First-principles data

| Compound | Symmetry | System | Method | Remark | Result |
|---|---|---|---|---|---|
| Si | Fd-3m | recoil event initiated on the silicon sublattice, 144-atom simulation box at 0 K, one trajectory at recoil energy 20.6 eV, 4 bonded Si neighbours, knock-on along [-0.17 -0.23 1] at 39° to the direction towards one of them, Si atom 1.8 Å forward along the recoil axis and 1.5 Å off it | HSE06 on r²SCAN geometries | not checked against measurements | max. PE over trajectory frames (perfect lattice taken as zero) 18.02 eV |
| AlN | P63mc | recoil event initiated on the nitrogen sublattice, WZ, 4 bonds to Al, 192-atom cell, 0 K, knock-on ≈3° off [10-10], 59° from head-on with a bonded atom, impact parameter b = 0.5 Å to Al 3.6 Å ahead, E_PKA = 15.7 eV, single run | DFT (r2SCAN) | not checked against measurements | max. PE over trajectory frames (perfect lattice taken as zero) 13.58 eV |
| Al2O3 | - | recoiling Al atom, corundum structure, bonded to 6 O, 190-atom cell at 0 K, kicked along [1 -0.1 -0.9 0.02], 42° from pointing at a bonded neighbour, on a line that passes 0.5 Å from the Al atom 2.8 Å ahead, one trajectory after a recoil of 88.7 eV | r²SCAN molecular dynamics | - | potential energy relative to the perfect crystal at 3.13 fs 8.56 eV; potential energy relative to the perfect crystal at 4.98 fs 19.67 eV; potential energy relative to the perfect crystal at 7.49 fs 33.53 eV; potential energy relative to the perfect crystal at 11.15 fs 39.11 eV; potential energy relative to the perfect crystal at 16.17 fs 26.57 eV; potential energy relative to the perfect crystal at 24.49 fs 44.08 eV |
| CSi | P63mc | recoil event initiated on the silicon sublattice, 4H, one of the inequivalent sites, 4 bonds to C, 192-atom cell, T = 0 K, recoil ~3° off [10-10], 17° off the vector to a bonded neighbor, impact parameter b = 0.5 Å for C lying 1.8 Å ahead, E_PKA = 24.8 eV, single run | RPBE on r²SCAN geometries | not checked against measurements | max. PE over trajectory frames (perfect lattice taken as zero) 20.27 eV |